Relaxed structures from a DFT study of Al on Zn's site near the interface of amorphous Al2O3 on amorphous InGaZn4O7

They can include metastable forms and reference structures, such as a clean host or a free molecule. Learned potentials proposed many of the starting structures, and made any amorphous part.

A periodic cell (Al53Ga11In11O155Zn43, net moment 1 μB), relaxed in HSE06:
273
Lattice="11 0 0 0 11 0 0 0 25.5228" pbc="T T T"
Al 3.601 1.352 0.017
Zn 3.589 4.455 0.005
Zn 0.531 1.346 0.181
O 5.54 3.96 0.179
O 8.496 7.728 0.164
Al 10.659 4.586 0.333
Zn 5.035 8.652 0.346
Zn 2.16 7.028 0.408
Zn 10.451 7.9 0.362
Ga 6.609 0.462 0.506
O 6.943 9.681 0.582
In 7.472 5.743 0.666
O 3.158 8.877 0.771
Zn 8.607 2.218 1.445
O 3.114 5.738 1.45
O 5.771 7.139 1.425
O 3.962 1.851 1.675
O 10.43 1.517 1.819
O 6.834 1.315 2.111
O 7.76 3.88 2.072
O 10.874 4.479 2.111
O 0.903 7.573 2.106
In 7.754 8.416 2.1
In 5.704 3.174 2.272
Al 4.45 6.466 2.386
O 8.372 6.473 2.501
Zn 1.357 5.679 2.602
Zn 2.383 8.897 2.624
Zn 10.748 10.863 2.794
O 9.562 9.301 2.928
Ga 3.062 0.955 3.043
O 1.701 10.664 3.026
Zn 0.325 2.769 3.153
O 4.935 5.02 3.251
O 3.874 7.745 3.523
In 8.913 4.79 3.624
Zn 10.598 7.745 3.602
O 6.979 9.542 3.618
Zn 6.298 0.595 3.841
O 2.177 2.44 3.77
O 4.407 10.973 3.812
O 5.438 2.594 4.351
O 1.995 5.438 4.442
Zn 5.343 8.878 4.459
Ga 8.656 9.997 4.582
O 10.195 3.355 4.689
In 3.43 3.795 4.735
O 10.277 0.135 4.767
Zn 5.798 5.723 4.862
O 9.969 6.304 4.921
O 1.008 8.379 4.887
Zn 2.652 7.256 5.093
O 7.664 0.422 5.309
O 7.602 4.997 5.307
Zn 1.006 10.331 5.273
O 6.39 7.382 5.571
Zn 4.279 0.471 5.699
In 0.384 4.811 5.729
O 8.974 8.624 5.766
Zn 9.447 1.584 5.889
Ga 8.168 6.858 5.891
O 4.673 4.674 6.089
O 2.441 0.244 6.203
In 6.457 3.219 6.192
O 5.102 9.74 6.174
In 10.776 7.946 6.626
O 1.883 3.592 6.653
O 3.295 7.731 6.839
Zn 6.652 10.824 6.899
O 5.382 1.459 7.001
Zn 1.551 1.675 7.046
O 8.184 2.415 7.142
Zn 5.387 8.164 7.266
O 0.594 6.164 7.4
O 0.77 9.521 7.447
Zn 2.817 9.596 7.432
O 10.725 1.49 7.576
O 8.777 6.907 7.715
Zn 4.715 5.131 7.984
O 6.273 4.039 8.201
Zn 2.367 6.792 8.229
O 6.777 9.635 8.424
Zn 9.712 2.867 8.527
Ga 2.005 3.849 8.524
O 5.635 6.763 8.549
Zn 4.257 1.193 8.572
Zn 0.055 10.856 8.642
Zn 7.017 2.365 8.813
Zn 7.337 5.631 8.833
O 2.585 2.134 8.908
Zn 10.279 5.719 8.947
O 3.87 10.306 8.92
O 3.146 5.134 9.128
In 8.357 8.517 9.125
O 8.813 4.469 9.343
O 0.431 4.024 9.42
O 9.528 10.134 9.691
O 2.366 7.76 9.841
O 5.7 1.407 9.936
O 8.587 2.047 10.082
Zn 5.722 10.242 10.086
O 10.477 7.124 10.267
O 1.191 10.976 10.252
O 7.568 7.102 10.411
Zn 5.563 7.281 10.414
In 2.868 9.623 10.684
Ga 8.587 0.374 10.821
In 2.159 1.702 10.986
Ga 8.444 3.682 11.109
Ga 1.115 7.268 11.06
Zn 3.492 5.11 11.237
O 4.778 8.847 11.243
Ga 5.422 2.472 11.399
O 6.626 3.892 11.366
Zn 0.426 4.408 11.385
Zn 10.808 9.977 11.394
O 7.198 10.385 11.363
O 3.725 3.188 11.524
Zn 9.01 6.962 11.725
O 3.49 0.32 11.824
O 9.616 4.936 11.85
O 4.965 6.148 11.955
O 1.217 8.817 12.043
O 1.728 5.78 12.058
O 9.808 0.424 12.175
O 0.739 2.662 12.164
O 9.422 8.652 12.658
Zn 6.487 5.298 12.786
O 8.473 2.637 12.9
Zn 4.74 7.858 12.982
Zn 7.763 9.588 13.028
O 5.64 1.631 13.139
Ga 10.199 1.974 13.125
Al 4.121 0.543 13.424
O 8.009 6.239 13.624
Zn 0.042 8.585 13.691
Zn 9.678 5.29 13.801
O 3.021 7.544 13.895
Al 2.019 6.083 14.04
Ga 7.122 2.422 14.12
Zn 4.309 3.264 14.07
O 6.35 8.334 14.109
Zn 1.566 2.702 14.159
O 2.729 4.441 14.246
O 0.239 6.678 14.248
O 3.189 1.671 14.288
O 6.186 4.066 14.345
O 4.233 9.996 14.345
O 0.193 1.257 14.437
O 10.551 3.748 14.407
O 7.223 10.642 14.617
O 1.246 9.64 14.85
Al 7.57 7.318 14.978
Al 2.863 8.933 14.955
Al 5.798 9.767 15.253
Al 0.37 0.009 15.57
O 7.796 1.892 15.779
O 9.03 7.835 15.861
Al 8.127 0.186 15.993
O 4.346 5.692 16.02
O 1.837 6.023 16.01
O 9.716 10.431 15.976
Al 10.762 3.787 16.123
Al 5.893 4.778 16.059
Al 0.2 6.716 16.07
O 4.585 3.248 16.165
Al 2.969 4.436 16.154
O 6.812 6.378 16.236
O 1.494 3.267 16.274
O 5.329 0.171 16.559
O 10.106 5.432 16.601
O 3.179 8.424 16.602
O 6.348 8.903 16.704
O 7.392 4.163 16.983
Al 9.727 8.97 16.978
O 0.909 0.547 17.073
Al 4.834 1.786 17.116
O 0.327 8.199 17.076
O 9.846 2.888 17.255
Al 3.487 6.498 17.401
Al 1.613 2.009 17.541
Al 7.957 2.546 17.529
Al 8.54 5.379 17.541
O 7.73 0.007 17.735
Al 6.405 7.46 17.793
Al 1.917 8.66 17.836
O 3.064 4.731 17.94
O 3.28 1.539 17.95
Al 6.071 10.247 17.976
O 6.16 2.344 18.213
O 5.002 6.573 18.437
O 7.763 6.601 18.573
O 2.401 7.2 18.63
O 9.479 9.435 18.679
O 1.084 2.947 18.937
O 2.204 10.039 18.851
O 8.781 1.902 19.09
Al 10.186 3.082 19.107
O 9.156 4.583 19.101
O 5.975 8.826 19.08
Al 8.929 0.142 19.241
O 5.077 0.134 19.323
Al 3.317 0.344 19.256
Al 2.494 4.191 19.487
Al 5.721 3.102 19.722
O 3.925 3.112 20.112
O 6.432 4.696 20.057
O 1.125 5.295 20.081
Al 5.172 5.936 20.071
Al 9.994 8.512 20.076
Al 8.165 5.631 20.15
O 0.718 8.416 20.169
O 10.662 0.257 20.271
Al 2.016 6.962 20.337
Al 1.168 10.152 20.429
O 9.313 7.007 20.472
O 3.556 5.581 20.64
Al 5.028 8.646 20.562
O 7.747 10.81 20.561
O 2.437 0.422 20.798
Al 6.094 0.346 20.853
O 10.516 3.032 20.951
O 3.302 8.331 20.978
O 5.883 2.067 21.146
O 5.838 7.159 21.183
Al 0.559 4.361 21.431
Al 10.73 1.43 21.676
O 9.513 9.194 21.659
O 5.28 9.992 21.651
Al 4.241 2.632 21.846
O 8.362 5.543 22.023
O 2.177 3.774 22.061
O 1.823 6.64 22.142
Al 9.012 7.291 22.194
Al 8.385 10.486 22.231
O 0.926 10.093 22.373
O 9.225 1.12 22.54
Al 3.269 5.339 22.503
Al 2.329 0.33 22.59
Al 2.968 8.066 22.746
O 3.937 1.159 22.785
O 4.701 4.079 22.821
O 1.056 1.635 22.933
O 6.819 0.323 22.986
O 10.778 4.826 22.967
O 7.612 7.936 22.991
Al 5.957 7.216 23.064
O 4.199 6.822 23.157
Al 8.947 4.585 23.344
O 10.416 7.495 23.287
O 7.549 3.372 23.406
Al 10.588 9.316 23.36
Al 5.048 10.566 23.371
O 3.243 9.843 23.47
Al 7.884 1.648 23.559
Al 0.813 6.363 23.655
Al 1.64 3.276 23.782
O 8.929 9.935 23.902
Al 6.04 4.221 23.981
O 2.273 5.108 24.104
O 5.732 8.862 24.073
O 6.525 5.884 24.193
O 1.924 7.872 24.215
Al 7.66 8.872 24.543
O 3.017 2.774 24.785
Al 2.09 9.583 24.981
O 5.024 0.399 25.069
O 0.379 3.175 25.092
O 9.053 4.751 25.12
O 0.269 9.53 25.077
O 7.978 1.44 25.279
O 2.149 0.34 25.434
O 0.331 6.158 25.428

A periodic cell (Al105Ga22In22O310Zn87, charge +1), relaxed in HSE06:
546
Lattice="11 11 0 -11 11 0 0 0 25.5228" pbc="T T T"
Al 3.611 12.344 0.031
Al -7.384 12.353 0.027
Zn 3.573 15.39 0.043
Zn 0.541 1.329 0.154
O -2.459 7.743 0.156
Zn 0.554 12.356 0.187
O 5.525 14.89 0.172
O -5.448 14.965 0.189
O -2.476 18.743 0.182
Al -0.306 4.583 0.325
Zn 5.04 8.675 0.344
Al -0.336 15.598 0.338
Zn 2.252 17.958 0.337
Zn 2.187 7.019 0.383
Zn -0.515 7.903 0.376
Zn -5.906 8.614 0.361
Zn -0.498 18.911 0.405
Ga -4.367 11.477 0.497
Ga 6.634 11.482 0.501
O -4.009 9.71 0.566
O 6.962 9.7 0.584
In -3.439 5.806 0.656
In -3.506 16.773 0.656
O -7.796 8.835 0.76
O 3.162 8.868 0.779
O -4.986 7.181 1.423
O 5.776 7.16 1.43
Zn -2.371 13.23 1.44
Zn 8.611 13.287 1.411
O 2.993 16.613 1.427
O 3.123 5.739 1.45
O 3.963 12.847 1.691
O -7.029 12.875 1.683
O -0.569 1.544 1.808
O -0.548 12.544 1.84
O -3.222 3.975 2.065
O -0.083 4.47 2.101
O 0.893 7.576 2.091
In -3.245 8.436 2.095
In 7.747 8.432 2.1
O -4.156 12.322 2.113
O 6.871 12.35 2.102
O -3.218 14.881 2.084
O -0.163 15.501 2.128
O 0.868 18.612 2.115
In -5.268 14.183 2.259
In 5.717 14.184 2.269
Al 4.453 6.484 2.382
Zn 4.464 17.506 2.386
O -2.308 6.583 2.545
O -2.663 17.484 2.52
Zn 1.368 5.699 2.586
Zn -8.598 8.9 2.593
Zn 2.342 8.897 2.617
Zn 1.356 16.709 2.566
Zn -0.25 10.884 2.812
Zn 10.71 10.879 2.753
O -1.455 9.359 2.923
O -1.448 20.313 2.933
O -9.314 10.681 3.036
O 1.697 10.674 3.039
Ga 3.064 11.949 3.05
Ga -7.937 11.974 3.035
Zn 0.337 2.777 3.14
O 4.933 5.033 3.249
Zn 0.336 13.799 3.159
O 4.867 15.857 3.316
Zn -0.521 7.684 3.518
O 3.865 7.753 3.522
In -2.054 4.821 3.642
O -7.195 7.908 3.624
O -4.04 9.552 3.623
O 6.972 9.565 3.618
In -2.075 15.808 3.62
Zn -0.398 18.765 3.625
O 2.186 2.454 3.779
O -6.607 11.029 3.847
O 4.41 10.971 3.823
Zn -4.712 11.594 3.84
O 2.185 13.445 3.785
Zn 6.313 11.63 3.85
O -5.549 13.633 4.338
O 2.007 5.429 4.428
Zn 5.323 8.909 4.442
O 5.555 13.516 4.362
O 1.959 16.479 4.442
Zn -5.676 8.883 4.461
Ga -2.36 10.004 4.57
Ga 8.653 9.998 4.579
O -0.778 3.384 4.673
In 3.47 3.813 4.679
O 10.275 11.156 4.747
O -0.787 14.391 4.697
In 3.418 14.861 4.651
Zn -5.242 5.695 4.842
O 0.963 8.353 4.826
O -0.732 11.141 4.79
Zn -5.197 16.73 4.862
O -1.044 17.309 4.926
O 0.959 19.407 4.945
O -0.995 6.277 5.008
Zn 2.626 7.274 5.07
Zn -9.95 10.366 5.117
Zn 2.635 18.316 5.099
O -3.407 5.022 5.281
Zn 0.98 10.293 5.286
O -3.345 11.428 5.315
O -3.397 15.999 5.308
O 7.677 11.398 5.35
O -4.665 7.35 5.571
O 6.392 7.387 5.566
In 0.415 4.803 5.724
O -2.06 8.593 5.716
Zn -6.76 11.428 5.741
Zn 4.271 11.468 5.707
In 0.38 15.847 5.723
O -2.029 19.624 5.756
Ga -2.886 6.855 5.907
Zn 9.424 12.529 5.93
Zn -1.569 12.552 5.922
Ga -2.834 17.863 5.892
O 4.658 4.68 6.079
O 4.644 15.62 6.089
O -5.881 9.737 6.186
O 5.08 9.726 6.178
O -8.61 11.201 6.222
O 2.425 11.233 6.2
In -4.551 14.219 6.191
In 6.445 14.201 6.186
In -0.253 7.896 6.565
O 1.848 3.569 6.662
O 1.811 14.597 6.659
In -0.248 18.976 6.668
O 3.266 7.721 6.822
Zn -4.356 10.822 6.905
Zn 6.631 10.799 6.91
O 3.261 18.734 6.869
O 5.378 12.439 7.016
O -5.645 12.464 6.991
Zn 1.532 12.671 7.027
Zn 1.53 1.648 7.069
O -2.822 13.424 7.143
O 8.189 13.442 7.137
Zn -5.67 8.154 7.265
Zn 5.376 8.152 7.259
O 0.585 6.141 7.403
O 0.732 9.486 7.397
Zn 2.8 9.583 7.427
O 0.56 17.163 7.401
Zn -8.262 9.577 7.491
O -0.299 1.472 7.594
O -0.289 12.472 7.584
O 0.749 20.442 7.621
O -2.238 6.923 7.712
O -2.223 17.929 7.716
Zn 4.697 5.123 7.98
Zn 4.696 16.119 7.976
Zn 2.346 6.786 8.22
O -4.74 15.039 8.189
O 6.265 15.04 8.184
Zn 2.333 17.788 8.251
O 6.762 9.614 8.431
O -4.222 9.651 8.437
Zn -1.296 2.862 8.547
Ga 1.987 3.836 8.528
O -5.385 6.755 8.544
O 5.621 6.754 8.543
Ga 1.979 14.838 8.52
Zn 0.054 10.82 8.625
Zn -6.748 12.186 8.582
Zn 4.242 12.182 8.578
Zn -1.281 13.852 8.551
Zn 0.035 21.86 8.688
Zn -3.684 5.628 8.847
Zn -3.986 13.377 8.819
Zn 7.004 13.372 8.812
Zn -3.679 16.627 8.843
O -7.152 10.303 8.926
O 3.851 10.294 8.912
O -8.433 13.12 8.899
O 2.564 13.122 8.883
Zn -0.738 5.721 8.953
Zn -0.74 16.719 8.964
O 3.127 5.127 9.112
In -2.659 8.517 9.14
O 3.122 16.123 9.109
In 8.346 8.519 9.157
O -2.202 4.472 9.341
O -2.203 15.465 9.336
O 0.407 4.012 9.411
O 0.406 15.014 9.417
O -1.476 10.128 9.684
O 9.5 10.142 9.714
O 2.345 7.758 9.826
O -5.301 12.408 9.931
O 5.692 12.403 9.932
O 2.383 18.733 9.875
Zn -5.285 10.241 10.095
Zn 5.709 10.239 10.092
O -2.42 13.045 10.081
O 8.567 13.048 10.083
O 1.186 10.961 10.232
O -0.54 7.127 10.261
O -9.819 10.982 10.284
O -0.535 18.126 10.271
O -3.448 7.093 10.409
Zn -5.46 7.276 10.41
Zn 5.548 7.273 10.41
O -3.443 18.088 10.413
In -8.142 9.617 10.701
In 2.859 9.612 10.684
Ga -2.415 11.37 10.818
Ga 8.565 11.383 10.844
In -8.841 12.698 10.998
In 2.148 12.69 10.973
Ga -2.571 3.682 11.116
Ga 1.101 7.265 11.054
Ga -2.564 14.677 11.117
Ga 1.102 18.268 11.074
Zn 3.481 5.104 11.248
O -6.225 8.847 11.245
O 4.767 8.838 11.237
Zn 3.477 16.105 11.242
Zn 0.415 4.403 11.384
Zn -0.198 9.972 11.393
O -3.8 10.377 11.36
O 7.181 10.379 11.37
Ga -5.585 13.468 11.4
Ga 5.406 13.473 11.394
O -4.383 14.891 11.358
O 6.609 14.895 11.355
Zn 0.418 15.4 11.391
Zn -0.209 20.986 11.425
O -7.284 14.182 11.49
O 3.704 14.18 11.478
Zn -2.005 6.958 11.731
Zn -2.002 17.957 11.739
O -1.393 4.936 11.845
O -7.497 11.319 11.82
O 3.485 11.314 11.813
O -1.391 15.934 11.846
O 1.718 5.775 12.042
O -6.047 6.143 11.952
O 4.958 6.143 11.951
O 1.213 8.812 12.036
O 1.207 19.818 12.05
O 1.714 16.771 12.056
O 0.734 2.665 12.162
O -1.189 11.427 12.164
O 9.789 11.437 12.19
O 0.735 13.654 12.152
O -1.58 8.654 12.646
O -1.582 19.656 12.654
Zn -4.526 5.294 12.789
Zn -4.521 16.294 12.788
O -2.538 2.642 12.894
O -2.53 13.633 12.894
Zn -6.26 7.854 12.987
Zn 4.739 7.854 12.985
Zn -3.241 9.586 13.031
Zn 7.755 9.585 13.035
Ga -0.806 1.989 13.139
O -5.359 12.631 13.135
O 5.631 12.634 13.131
Ga -0.802 12.972 13.124
Al -6.871 11.536 13.424
Al 4.117 11.536 13.415
O -2.996 6.239 13.616
O -2.992 17.24 13.617
Zn 0.036 8.582 13.69
Zn 0.032 19.581 13.704
Zn -1.329 5.285 13.801
Zn -1.324 16.287 13.803
O 3.015 7.54 13.887
O 3.016 18.54 13.89
Al 2.014 6.079 14.042
Al 2.018 17.076 14.043
O -4.649 8.331 14.109
O 6.349 8.333 14.106
Ga -3.876 13.42 14.121
Ga 7.117 13.419 14.12
Zn -6.684 14.258 14.096
Zn 4.313 14.251 14.098
Zn 1.572 2.695 14.159
O 2.73 4.437 14.235
O 0.231 6.672 14.235
Zn 1.567 13.698 14.156
O 2.734 15.435 14.24
O 0.234 17.673 14.243
O -6.766 9.99 14.345
O 4.231 9.991 14.34
O -7.805 12.668 14.281
O 3.186 12.665 14.279
O -4.81 15.065 14.346
O 6.187 15.064 14.348
O 0.204 1.251 14.428
O -0.465 3.734 14.402
O 0.196 12.251 14.429
O -0.45 14.74 14.399
O -3.779 10.641 14.616
O 7.217 10.645 14.616
O 1.244 9.633 14.845
O 1.246 20.634 14.851
Al -3.427 7.315 14.979
Al -8.137 8.926 14.955
Al 2.861 8.926 14.952
Al -3.43 18.318 14.978
Al -5.201 9.764 15.257
Al 5.794 9.768 15.256
Al -10.628 11.006 15.569
Al 0.371 11.005 15.567
O -1.956 7.829 15.85
O -3.2 12.89 15.776
O 7.8 12.89 15.775
O -1.964 18.834 15.852
O 4.343 5.691 16.015
O 1.824 6.015 15.994
O -1.283 10.426 15.971
O 9.718 10.427 15.971
Al -2.871 11.183 15.992
Al 8.129 11.183 15.991
O 4.349 16.689 16.021
O 1.833 17.014 16.001
Al -0.24 3.781 16.119
Al 0.188 6.715 16.06
Al -0.235 14.781 16.117
Al -5.106 15.779 16.063
Al 5.897 15.776 16.065
Al 0.198 17.712 16.067
Al 2.962 4.443 16.152
O -4.182 6.374 16.236
O -6.41 14.247 16.169
O 4.589 14.243 16.17
Al 2.966 15.438 16.156
O -4.192 17.378 16.231
O 1.494 3.265 16.266
O 1.497 14.263 16.269
O -0.898 5.424 16.591
O -7.818 8.416 16.6
O 3.181 8.416 16.597
O -5.667 11.166 16.56
O 5.33 11.166 16.56
O -0.893 16.426 16.594
O -4.64 8.899 16.704
O 6.359 8.902 16.701
O -3.606 4.157 16.986
Al -1.269 8.967 16.975
O -3.604 15.162 16.983
Al -1.27 19.967 16.976
O 0.33 8.193 17.074
O -10.089 11.546 17.07
O 0.911 11.545 17.067
Al -6.159 12.784 17.119
Al 4.839 12.782 17.122
O 0.33 19.193 17.075
O -1.151 2.881 17.254
O -1.152 13.886 17.252
Al 3.503 6.498 17.406
Al 3.502 17.495 17.409
Al 1.617 2.008 17.537
Al -2.455 5.37 17.543
Al 1.617 13.006 17.539
Al -3.038 13.543 17.529
Al 7.962 13.538 17.531
Al -2.449 16.368 17.546
O -3.265 11.008 17.734
O 7.735 11.011 17.734
Al -4.585 7.457 17.797
Al 6.416 7.457 17.792
Al 1.92 8.655 17.834
Al 1.92 19.653 17.835
O 3.064 4.734 17.935
O -7.716 12.539 17.948
O 3.066 15.73 17.94
Al -4.922 10.243 17.977
Al 6.079 10.244 17.975
O 3.284 12.536 17.951
O -4.834 13.342 18.214
O 6.166 13.338 18.216
O -5.986 6.566 18.441
O 5.015 6.566 18.437
O -3.225 6.598 18.572
O 2.413 7.199 18.63
O -3.225 17.598 18.568
O 2.411 18.197 18.631
O -1.516 9.434 18.675
O -1.517 20.434 18.676
O -8.791 10.035 18.846
O 2.208 10.036 18.847
O 1.091 2.947 18.932
O 1.09 13.945 18.934
Al -0.806 3.077 19.107
O -1.833 4.579 19.101
O -5.017 8.823 19.082
O 5.984 8.823 19.078
O -2.212 12.9 19.09
O 8.788 12.9 19.094
Al -0.806 14.078 19.106
O -1.834 15.58 19.104
Al -2.064 11.14 19.239
Al 8.937 11.14 19.242
Al -7.678 11.339 19.25
O -5.918 11.132 19.321
O 5.081 11.129 19.321
Al 3.321 11.339 19.253
Al 2.502 4.187 19.482
Al 2.503 15.187 19.489
Al -5.268 14.104 19.724
Al 5.733 14.102 19.724
O -4.556 4.695 20.061
O 1.139 5.291 20.082
Al -5.818 5.934 20.079
Al 5.186 5.938 20.076
Al -0.999 8.509 20.07
O -7.065 14.116 20.112
O 3.937 14.113 20.113
O -4.556 15.696 20.061
O 1.134 16.293 20.08
Al -1 19.511 20.073
Al -2.824 5.628 20.151
O 0.727 8.412 20.165
Al -2.825 16.63 20.152
O 0.725 19.412 20.162
Al 2.027 6.96 20.336
O -0.331 11.253 20.27
O 10.671 11.252 20.27
Al 2.024 17.959 20.338
Al -9.824 10.146 20.425
Al 1.175 10.148 20.427
O -1.677 7.003 20.47
O -1.681 18.007 20.472
O 3.57 5.584 20.642
Al -5.96 8.645 20.569
Al 5.04 8.648 20.564
O -3.248 10.812 20.56
O 7.755 10.81 20.563
O 3.565 16.581 20.645
Al -4.902 11.346 20.848
Al 6.101 11.345 20.846
O -8.555 11.421 20.792
O 2.443 11.422 20.794
O -0.475 14.031 20.948
O -0.468 3.026 20.952
O -7.688 8.334 20.98
O 3.313 8.335 20.978
O -5.108 13.067 21.148
O 5.896 13.065 21.148
O -5.154 7.158 21.192
O 5.85 7.163 21.188
Al 0.571 4.357 21.43
Al 0.567 15.359 21.428
Al -0.256 1.423 21.675
O -1.482 9.191 21.653
O -5.708 9.994 21.656
O 5.296 9.992 21.655
Al -0.261 12.429 21.672
O -1.481 20.192 21.659
Al -6.75 13.633 21.848
Al 4.254 13.633 21.849
O -2.625 5.543 22.024
O -2.631 16.547 22.028
O 2.19 3.768 22.063
O 1.837 6.638 22.142
O 2.183 14.767 22.056
O 1.83 17.641 22.143
Al -1.977 7.293 22.191
Al -2.601 10.491 22.227
Al 8.398 10.486 22.233
Al -1.98 18.296 22.194
O -10.059 10.083 22.368
O 0.941 10.086 22.369
Al 3.282 5.342 22.503
O -1.768 12.127 22.534
O 9.237 12.122 22.538
Al 3.277 16.335 22.51
Al -8.654 11.321 22.58
Al 2.34 11.33 22.584
Al -8.025 8.066 22.744
Al 2.979 8.072 22.744
O -7.053 12.159 22.785
O 3.952 12.154 22.78
O -6.288 15.079 22.828
O 4.709 15.077 22.826
O 1.069 1.621 22.943
O 1.059 12.628 22.938
O -0.209 4.821 22.968
O -3.375 7.927 23.001
O 7.625 7.936 23.005
O -4.167 11.323 23
O 6.834 11.322 23
O -0.216 15.817 22.968
Al -5.031 7.21 23.075
Al 5.967 7.225 23.07
O -6.794 6.823 23.168
O 4.209 6.828 23.162
Al -2.043 4.583 23.34
O -0.571 7.493 23.28
Al -2.043 15.587 23.344
O -0.575 18.494 23.284
Al -0.397 9.313 23.358
Al -5.936 10.567 23.378
Al 5.062 10.575 23.373
O -3.443 14.377 23.409
O 7.559 14.377 23.41
Al -0.395 20.312 23.365
O -7.746 9.847 23.48
O 3.254 9.849 23.48
Al 0.821 6.364 23.647
Al -3.103 12.653 23.557
Al 7.896 12.655 23.552
Al 0.812 17.359 23.652
Al 1.656 3.268 23.777
Al 1.637 14.277 23.778
O -2.05 9.942 23.893
O 8.95 9.939 23.905
Al -4.948 15.225 23.985
Al 6.041 15.213 24.001
O 2.29 5.105 24.105
O -5.251 8.863 24.079
O 5.746 8.868 24.08
O 2.273 16.101 24.097
O -4.467 5.874 24.209
O 1.933 7.876 24.21
O -4.471 16.89 24.206
O 1.928 18.875 24.213
Al -3.316 8.882 24.539
Al 7.681 8.88 24.549
O 3.003 13.742 24.774
O -7.974 13.767 24.789
Al -8.884 9.573 24.993
Al 2.099 9.584 24.985
O 0.394 3.163 25.087
O -1.919 4.742 25.123
O 0.282 9.532 25.076
O -5.959 11.412 25.076
O 5.039 11.401 25.081
O 0.381 14.181 25.105
O -1.944 15.756 25.124
O 0.291 20.546 25.083
O -2.998 12.462 25.281
O 8.008 12.454 25.274
O 0.354 6.154 25.422
O 0.337 17.163 25.429
Zn 3.601 4.453 25.52
O -8.825 11.324 25.497
O 2.16 11.329 25.477
